First-principles data

[r²SCAN+rVV10] a free-standing (011) film of 8 cation layers cut from polar orthorhombic (Pca21) ZrO2, polar axis c, with 1 × (NH2⁻ added on the positive face and H⁺ added on the negative face) per 38 Å² cell (remark: not checked against measurements): relative polar displacement (film center/bulk, along P_bulk) = 107 %, modulus of the in-plane polar displacement u_IP (cations relative to anions, slab centre) = 0.220 Å, out-of-plane cation displacement relative to the anions at the slab centre (towards the positive face) = 0.219 Å